Computed values

* Sn4S5Se3 [R3m], -2.25% uniaxial strain along [1-100]: DFT (PBEsol) mean electron mass 0.33 electron masses
* cubic AlP [No. 205]: DFT (LDA) mean electron mass 0.19 electron masses
* rutile TiO$_{2}$, +0.75% shear strain between [100] and [001]: PW91 (remark: doubtful) mean electron mass 0.82 electron masses [experiment: unstrained TiO2 (anatase, I41/amd): electron mass = 1 m_e (approximate)]
* Ga3AlP4 [P3m1], -2% uniaxial strain along [0001]: WC mean electron mass 0.17 electron masses